[SevenNet-l3i5 (machine-learned potential)] Mg2AgAu (P4/mmm) (remark: doubtful: the cell and its end members may not have kept one structure): energy of mixing from MgAu and MgAg in the Pm-3m structure = 3.114 meV/atom
[WC] Mg4AgAu3 (Im-3m, No. 229) (remark: doubtful: it includes the strain energy of another functional's geometry): energy of mixing from MgAu and MgAg in the Pm-3m structure = -5.372 meV/atom